Simulation summary

Pt substituting for Co at the basal ⟨a⟩ edge dislocation in hexagonal Co [P63/mmc] (Burgers vector b = 1/3⟨11-20⟩, dislocation line ∥ ⟨1-100⟩, glide plane (0001), defect spacing along the line 8.7 Å) was studied in RPBE, where its Pt nearest-neighbour distance in bulk equals 2.56 angstrom, its Löwdin charge of Pt in the bulk equals 0.01 e and its Hirshfeld moment on the Pt atom in the bulk crystal equals 0.34 μ_B.

Pt on Si's site at the perfect screw dislocation in Si [Fd-3m] (Burgers vector 1/2⟨110⟩, line along ⟨110⟩, core structure: glide set, reconstructed with a double period, one defect per 15.4 Å of line) was studied in DFT-r2SCAN, where its nearest-neighbour distance of Pt in the bulk, charge state 0 equals 2.33 angstrom, its q_Löwdin(Pt), bulk, defect charge 0 equals 0.39 e and its ΔV_rel (bulk, q = 0) equals -2.2 Å³.